Calculated properties

transition-state theory on r²SCAN+rVV10 (no better than guessing on published processes) predicts that the initial uptake of HfCl4 after the inhibitor butanethiol (100 Pa; a full layer wherever it stays) on bare (001) face of TiSi$_{2}$ in the C54 structure versus a-SiO$_{2}$ with an areal OH density of 4.1 nm⁻² (precursor gas at 10 Pa) (remark: this method missed its lab check on sticking probabilities; first steps on ideal surfaces, not a film's selectivity; one patch of a glass that a learned potential made; the limits are for a further step that takes 1 s or no time; the slab has a lower form; this approach missed its lab check on selectivity; uptake on TiSi2(001) is rough) has a lower limit of lg(r_TiSi$_{2}$(001)/r_SiO$_{2}$) at 150 °C of -31.6, a lower limit of lg(r_TiSi$_{2}$(001)/r_SiO$_{2}$) at 250 °C of -28.9, a lower limit of lg(r_TiSi$_{2}$(001)/r_SiO$_{2}$) at 350 °C of -27.1, a log10 of the TiSi$_{2}$(001)/SiO$_{2}$ uptake rate ratio, upper limit, at 150 °C of -27.8, a log10 of the TiSi$_{2}$(001)/SiO$_{2}$ uptake rate ratio, upper limit, at 250 °C of -23.4 and a log10 of the TiSi$_{2}$(001)/SiO$_{2}$ uptake rate ratio, upper limit, at 350 °C of -20.3.